Computed values

Compound	Space group	System	Theory	Remark	Result
alpha-gallium mononitride	-	rhenium at the gallium position, charge +1, spin 1/2, about Cs symmetry, nucleus: Ga with 4 N at 1.94 to 1.98 Å, 3.28 Å from the atom with the most spin, mean of 2 alike	r2SCAN on HSE06 geometries	-	quadrupole coupling eQVzz/h of ⁶⁹Ga 8.61 MHz; net spin on the atom (in its Voronoi cell) 0.006 electrons
the reaction SiH3N(CH3)2* → N(CH3)2* + SiH3* on Si-terminated IrSi(011) (axes b < a < c) precovered with 19.1 Ir per nm²	-	1.57 nm² cell	harmonic transition-state theory on r2SCAN+rVV10//rev-vdW-DF2	the same calculation in rev-vdW-DF2 missed its lab check on clean surfaces' barriers; it may split as it lands; only an estimate, as no saddle converged; may be too fast, as any rise to the separated fragments isn't counted; a reactant or product has no intact minimum; further bonds break past the saddle	log10 of the forward rate constant in s⁻¹ (200 °C) 12.8; log10 of the forward rate constant in s⁻¹ (300 °C) 12.7; log10 of the forward rate constant in s⁻¹ (400 °C) 12.6
N_O defect in a-Ga-Zn-O (Ga/Zn = 1/2)	-	parent site O, CN = 3: Ga (1.77 Å), Zn (1.90 Å), Zn (1.96 Å)	r2SCAN meta-GGA	a learned potential made the glass; not checked against measurements, and a related check on crystals missed; a single hole may be bound too weakly; one site in one model	transition level below conduction band (+1/0) 0.79 eV; transition level below conduction band (0/-1) 0.47 eV; transition level above valence band (+1/0) 0.77 eV; transition level above valence band (0/-1) 1.08 eV
bare m-HfO2(001) surface	-	B atom (bonded to 3 Cl, and to O of the surface) of intact adsorbed BCl3, areal coverage of 0.95 per square nanometer	r2SCAN on r2SCAN+rVV10 geometries	the surface is metastable, as it has a lower form; at best metastable, as a reacted form is lower; a bond of the surface opens	Bader charge of B (ground state) 2.12 e; Bader charge of B (with the core hole, counting its charge) 1.08 e; adsorbate's gain of Bader electrons with the core hole (which overstates the charge transfer) 0.52
tetragonal titanium trialuminide	I4/mmm	helium interstitial defect, at 1 bar He, assuming no compound formation	PBEsol on rescaled r2SCAN geometries	not checked against measurements	log10 of the solubility in He atoms per host atom (100 °C) -50.4; log10 of the solubility in He atoms per host atom (400 °C) -30.9; log10 of the solubility in He atoms per host atom (800 °C) -21.8
Ni(tmeda)Cl2 + F → Ni(CH3N(CH2)CH2CH2N(CH3)CH3)Cl2 + HF in the gas phase	-	tmeda: tetramethylethylenediamine	transition-state theory with Eckart tunneling on r2SCAN-D4//ωB97X-D3(BJ)	not checked against measurements; in ωB97M-V at 300 °C it's limited by collisions, so only an upper bound; spin-contaminated; part of the path wasn't followed, so the barrier may be higher; overstated, as the saddle lies below the reactants	log10 of the rate constant in cm³ molecule⁻¹ s⁻¹ (100 °C, high-pressure limit) -9.3; log10 of the rate constant in cm³ molecule⁻¹ s⁻¹ (200 °C, high-pressure limit) -9.2; log10 of the rate constant in cm³ molecule⁻¹ s⁻¹ (300 °C, high-pressure limit) -9.2; log10 of the rate constant in cm³ molecule⁻¹ s⁻¹ (400 °C, high-pressure limit) -9.2
a-In-Zn-O (cation ratio In:Zn = 1:3)	-	Zn atom (bonded to 4 O; 3.08 Å from the defect) at an O vacancy with one H 2.5 Å away (charge -1; as H on metal; the missing O was bonded to 1 In and 3 Zn; the metals nearest to the vacant site are Zn at 1.5 Å, Zn at 1.7 Å, In at 2.1 Å, Zn at 2.1 Å and Zn at 3.1 Å)	r2SCAN meta-GGA	not checked against measurements; a learned potential made the glass; it may ionize in a larger cell; metals trap two of the electrons, and in HSE06 such forms are almost never as stable as charge +1; without the cell's charged background, about 0.2 eV higher per unit of positive charge; with the core hole its sign may differ	initial-state Zn 1s binding-energy shift (relative to its element's mean in the defect-free film) -0.32 eV; initial-state Zn 1s binding-energy shift (relative to the same atom without the defect) 0.34 eV
H-terminated Si(111) (one H per surface Si atom)	-	etch step (*Si)3SiCl + HF(g) → (*Si)2SiClF + *SiH (HF breaking the Si-Si back bond), lateral cell size: 1.15 nm²	r2SCAN+rVV10	this method missed its lab check on barriers; other bonds change too	activation barrier (from the adsorbed state) 1.98 eV; transition-state energy (relative to the separated reactants) 1.75 eV; reverse barrier 2.03 eV
CuAu-I ordered InGaAs2	P-4m2	Si on Ga's site next to a vacancy of In, In and Ga in alternate (001) planes (the real alloy is mostly random), charge 0, C1 symmetry	HSE06 at r2SCAN's lattice	-	mean distance from Si to 4 As neighbours (for the defect's Si, 64-site cell, one k-point) 2.417 Å
alpha-aluminium oxide	R-3c	nitrogen–yttrium defect pair (N_O–Y_Al), charge 0, spin 1/2, about C1 symmetry, nucleus: O with 4 Al at 1.86 to 1.98 Å, 2.63 Å from the atom with the most spin	HSE06 hybrid DFT	-	net p spin on the atom (in its PAW sphere) 0.025 electrons
MoN	Pnma	Cl trapped at a vacancy of Mo, Cl next to 5 Mo and 6 N, host N displaced off the lattice sites, including the vacancy's formation, Cl taken from Cl2 gas, removed Mo referred to the pure element	RPBE on rescaled r2SCAN geometries	not checked against measurements; the defect's cell may have distorted, which slightly raises its energy	solution energy (without zero-point energy) 4.77 eV; solution energy (with zero-point energy from r2SCAN) 4.81 eV
Al–F bond scission of AlF* to Al* + F* over Rh(100)	-	-	RPBE//rev-vdW-DF2	this method puts whole depositions too far uphill	reaction energy (each species adsorbed separately) 1.88 eV
aqueous [Zr(C7H3NO4)(OH)2(H2O)2]	-	pentagonal bipyramidal, singlet, ligand bound by 2 carboxyl O and 1 ring N; ligand, in any protonation state: dipicolinate	B3LYP-D4/C-PCM with no outer waters	-	shortest bond length from Zr to the ligand's carboxyl O 2.199 Å; longest bond length from Zr to the ligand's carboxyl O 2.219 Å; bond length from Zr to the ligand's ring N 2.337 Å; shortest bond length from Zr to hydroxide 1.976 Å; longest bond length from Zr to hydroxide 2.033 Å; shortest bond length from Zr to water 2.305 Å
a-In-Ga-O (cation ratio In:Ga = 1:1)	-	O atom (of a hydroxyl; neighbours Ga at 2.09 Å (which has 4 O), In at 2.40 Å (6 O), In at 2.40 Å (6 O); H at 0.973 Å; 0.97 Å from the defect) at interstitial H (charge -1; as a hydroxyl; nearest metals Ga at 2.6 Å, In at 2.6 Å, In at 2.6 Å, Ga at 3.1 Å and In at 3.2 Å)	HSE06 ΔSCF on r2SCAN geometries	a learned potential made the glass; it may ionize in a larger cell; metals trap two of the electrons, and in HSE06 such forms are almost never as stable as charge +1; includes a lasting rearrangement of the glass; without the cell's charged background, about 0.2 eV higher per unit of positive charge	core-level O 1s binding-energy shift (relative to its element's mean in the defect-free film) 0.64 eV
amorphous Zn2SiO4 with one added Ga atom	-	net charge +3, mean of the cells	HSE06 on r2SCAN geometries	not checked against measurements; a learned potential made the glass; a lower path may be missing	barrier to migrate 10 Å from its lowest site 2.66 eV
Si3N4 on the polar faces of GaN	-	N atom (bonded to 3 Ga at 1.81 to 1.89 Å; 2.7 Å from the defect's centre; 1.2 Å into the GaN from the interface at the N face (000-1) of GaN) at an N vacancy (charge +3; 3.3 Å into the GaN from the interface at the N face (000-1) of GaN) in a stack	PBEsol ΔSCF on HSE06 geometries	atoms' shifts narrowly missed their lab check; one small model of the interface; a final state kept from drawing electrons into an empty level	core-level N 1s binding-energy shift (relative to the same atom without the defect) 1.49 eV; initial-state part of the N 1s shift (relative to the same atom without the defect) 1.70 eV; final-state (screening) part of the N 1s shift (relative to the same atom without the defect) -0.21 eV
a-Ga-Zn-O (cation ratio Ga:Zn = 1:1)	-	Ga atom (bonded to 4 O; 3.54 Å from the defect) at an O vacancy holding one H (charge +1; as H on metal; the missing O was bonded to 1 Ga and 2 Zn; nearest metals Zn at 1.6 Å, Zn at 1.9 Å, Ga at 2.8 Å, Ga at 3.2 Å and Ga at 3.4 Å)	HSE06 on r2SCAN geometries	such values missed their lab check; a learned potential made the glass; includes a lasting rearrangement of the glass	quadrupole coupling C_Q of ⁷¹Ga -14.7 MHz
slab model of the monoclinic ZrO2 (-111) surface (P21/c, free-standing, 6 cation layers)	-	bare, defects per 44 Å²: 2 Sc on Zr and 1 V_O, dopant position: cation layer 2 (surface = 1)	r2SCAN+rVV10	not checked against measurements; includes a move of the O vacancy to the surface	mean change on doping in the bond vectors of cation layer 1 (counted from the face near the dopants) 0.82 Å; mean change on doping in the bond vectors of cation layer 2 (counted from the face near the dopants) 0.33 Å; mean change on doping in the bond vectors of cation layer 3 (counted from the face near the dopants) 0.16 Å; mean change on doping in the bond vectors of cation layer 4 (counted from the face near the dopants) 0.08 Å; mean change on doping in the bond vectors of cation layer 5 (counted from the face near the dopants) 0.05 Å; mean change on doping in the bond vectors of cation layer 6 (counted from the face near the dopants) 0.03 Å
4H-carborundum	P6_3mc	gallium–fluorine defect pair (Ga_Si–F_i), 4H polytype, charge -1, spin 1/2, on the hexagonal site of Si, about C1 symmetry, nucleus: C with 4 Si at 1.88 to 1.89 Å, 2.81 Å from the atom with the most spin	r2SCAN on HSE06 geometries	this charge is never the stable one	net spin on the atom (in its Voronoi cell) 0.054 electrons
a free-standing (110) film of 6 cation layers cut from rutile (P42/mnm) SnO2	-	2×1 cell, bare, doped with 2 In for Sn and 1 O vacancy per 43 Å² cell, dopants in the second cation layer	LDA on r2SCAN+rVV10 geometries	the same calculation in r2SCAN+rVV10 missed its lab check	segregation energy from the film's middle (negative if favorable) -0.078 eV per In
otherwise clean InP(111)A-2x2	-	reaction C(CH3)3* → H* + CH2C(CH3)2(g) (β-hydride elimination; the group's β H atom goes to the In atom that bore the alkyl) at two bonded surface atoms (In-C(CH3)3 and bare P), 1.80 nm² simulation cell	RPBE//r2SCAN+rVV10	not checked against measurements; the saddle covers only part of the step	activation barrier (largest rise from a minimum to a saddle) 1.24 eV; reverse barrier (from the adsorbed products) 0.64 eV
lone N ad-atom on Ni(100)	-	-	RPBE	the same calculation in r2SCAN+rVV10 missed its lab check on barriers	hopping diffusion barrier in the easiest direction 1.370 eV
Bi at the fcc Cu Σ13 (320)[001] symmetric tilt boundary	-	lowest-energy site, one solute atom per 0.69 nm²	r2SCAN meta-GGA	-	shortest Bi-Cu distance from the solute 2.75 Å; Bader charge of the Bi solute 0.18 e; Voronoi volume of the Bi solute 15.6 Å³
Si–C bond oxidation by H2O2 in aqueous solution for the Si(OH)2F-CH3 cluster model of low-k organosilicate glass	-	stepwise oxidation mechanism, 3 additional explicit waters, etchant concentration 1 mol/L	PBE0-D3(BJ)/SMD//B3LYP-D4	this method missed its lab check	Gibbs energy of the reactant complex relative to the separated reactants (25 °C) 15.4 kJ/mol; Gibbs energy of the intermediate relative to the separated reactants (adduct, 25 °C) 75.7 kJ/mol; Gibbs energy of the second transition state relative to the separated reactants (C-O forms, Si-C breaks and O-O breaks, 25 °C) 142.1 kJ/mol; Gibbs energy of the product complex relative to the separated reactants (25 °C) -315.0 kJ/mol